Computed values

Compound, Symmetry, Case, Method, Remark, Result
UIr2Ge2, P4/nmm, "(100) surface, 6.2 Å film", DFT (PBEsol), not the ground state, E_surf 1.72 J/m²
CsAuCdSe2, No. 12, "neutral cadmium-site vacancy, supercell of 30 atoms", hybrid DFT (HSE06), -, theoretical largest gap near E_F 2.238 eV; theoretical energy gap between occupied and unoccupied states 0.041 eV; largest local spin magnetic moment μ_spin 0.284 μB
Ca2Cu3Zn(10-10), No. 194, 9.2 Å thick film, WC, doubtful: it includes the strain energy of another functional's geometry, E_surf 1.05 J/m²
MnFeCo2, No. 119, "substitutional nickel on the cobalt site (site 2 of 2), 25% Ni-doped", DFT (PBEsol), doubtful, unit-cell edge length a 3.483 angstrom; lattice constant c 6.947 angstrom; average nearest-neighbor distance at the 12-coordinate dopant site 2.463 angstrom; ΔV/V (per-atom volumes) 0.565 %
Fe3Pt2, I4/mmm, "(101) surface, 7.9 Å film", TM, -, N(E) within ~0.2 eV of E_F 0.846 states/eV per atom; spin polarisation near the Fermi level -58.86 %; largest local spin magnetic moment μ_spin 3.151 μB
double perovskite Ca2ScOsO6, -, -, HISS, not the ground state, net spin moment 0.30 μB/atom
Ca2CrTaO6, No. 12, -, hybrid DFT (HSE06), not the ground state, theoretical largest gap near E_F 3.845 eV; theoretical energy gap between occupied and unoccupied states 3.845 eV; largest local spin magnetic moment μ_spin 2.566 μB
In5AlAs2Sb4, No. 6, "substitutional lead on the indium site (site 1 of 5), on 1 of 10 sublattice sites", r2SCAN+rVV10, -, substitutional energy 1.13 eV
Pb3S2Se(010), No. 11, 6.3 Å thick film, DFT (r2SCAN), -, E_vac − E_CBM 3.81 eV
MgSc2Au2(100), No. 127, 15.3 Å thick film, MS-B86bl, -, workfunction 3.35 eV
MnFeAs, No. 216, "substitutional molybdenum on the manganese site, on 1 of 8 sublattice sites", r2SCAN+rVV10, doubtful, N(E) within ~0.4 eV of E_F 0.543 states/eV per atom; spin polarisation near the Fermi level 88.32 %; net spin magnetization integrated over the cell 15 μB; largest local spin magnetic moment μ_spin 3.488 μB
CoCu2Al3(11-20), No. 156, 8.2 Å thick film, vdW-DF-cx, -, N(E) within ~0.2 eV of E_F 0.607 states/eV per atom; spin polarisation near the Fermi level -22.12 %; largest local spin magnetic moment μ_spin 1.074 μB
Zn2Sn2P3As, No. 5, "substitutional silicon on the phosphorus site (site 2 of 2), 8.33% Si-doped", DFT (LDA), -, theoretical largest gap near E_F 0.289 eV; theoretical energy gap between occupied and unoccupied states 0.000 eV
Rb2NaLiTe2, No. 115, "neutral tellurium-site vacancy, supercell of 24 atoms", LMBJ, -, theoretical largest gap near E_F 1.835 eV; theoretical energy gap between occupied and unoccupied states 1.402 eV
Nb4V2Mo3(10-10), No. 164, 15.5 Å thick film, hybrid DFT (HSE06), -, N(E) within ~0.2 eV of E_F 0.808 states/eV per atom
nickel metavanadate(010), No. 38, 8.0 Å thick film, r2SCAN+rVV10, -, largest local spin magnetic moment μ_spin 1.648 μB
Ag2BiO4, No. 88, -, SevenNet-0 (machine-learned potential), -, bulk elastic modulus 99 GPa
In3AlAs2Sb2, No. 38, "neutral antimony-site vacancy, 32-atom cell, μ_i = μ_i(pure element)", r2SCAN+D3(BJ)-ATM, -, energy of formation 2.55 eV
RuCo2Ni2(001), No. 12, 10.6 Å thick film, DFT (r2SCAN), -, theoretical energy gap 0.00 eV
ZrIrAs, No. 44, -, DFT (r2SCAN), -, N(E) within ~0.4 eV of E_F 0.378 states/eV per atom
2H-tungsten diselenide, No. 194, "substitutional rhodium on the tungsten site, on 1 of 8 sublattice sites", DFT (LDA), doubtful: it includes the strain energy of another functional's geometry, substitutional energy 2.47 eV
Mg2Cu3P, P63/mmc, -, DFT (r2SCAN), -, ΔE_f -0.26 eV atom⁻¹
β-bismuth niobate, -, "substitutional iron on the bismuth site (7-fold site), on 1 of 4 sublattice sites", r2SCAN+rVV10, -, net spin magnetization integrated over the cell 5 μB; largest local spin magnetic moment μ_spin 3.962 μB
WTi7Si5Ge3, No. 6, -, HSE03, -, N(E) within ~0.4 eV of E_F 0.454 states/eV per atom
Cr3AgO8, P-1, "Mo substituting for Cr (6-fold site), 1 in 9", DFT (LDA), doubtful: it includes the strain energy of another functional's geometry, substitutional energy 0.70 eV
Ni3AuZn2(110), No. 123, 7.9 Å thick film, optPBE-vdW, -, theoretical energy gap 0.00 eV
Mg2Pb3S3Se2(11-20), No. 160, 4.0 Å thick film, HISS+SOC, doubtful: it includes the strain energy of another functional's geometry, E_surf 0.15 J/m²
tin sesquisulfide, -, "neutral tin-site vacancy (6-fold site) in a sheet, supercell size: 30 atoms, chemical potential limit: S-rich", DFT (PBEsol), -, energy of formation 1.53 eV
CuNi3Sn2Sb, Cm, "(010) surface, 8.0 Å film", BEEF-vdW, -, workfunction 4.73 eV
Hg3Zn3SeTe5, No. 6, "substitutional gallium on the mercury site (site 3 of 3), on 1 of 6 sublattice sites", DFT (r2SCAN), doubtful, substitutional energy 0.32 eV
TiMnO4, No. 66, "neutral titanium-site vacancy, supercell of 36 atoms", PBEsol+DMFT, -, max. long-lived d moment (PM state) 2.902 μB; largest instantaneous d-shell moment m_inst 3.122 μB
hafnium diselenide, No. 29, -, WC, -, electron effective mass m* 0.61 m0